DFT results

We ran RPBE on In diffusion along the coincidence-site-lattice interface between Cu(111) and β-Si3N4(0001) (commensurate 9:1 interface supercell, rotated 0°, Si3N4 strained -0.3%/-0.3%) (remark: the same calculation in r2SCAN missed its lab check; an idealized interface) and found that its diffusion barrier of the In_CuV_Cu pair along [-101] is 1.22 eV, its diffusion barrier of the In_CuV_Cu pair along [1-21] is 1.22 eV, its migration energy of the In interstitial or interstitialcy along [-101] is 1.59 eV and its migration energy of the In interstitial or interstitialcy along [1-21] is 1.59 eV.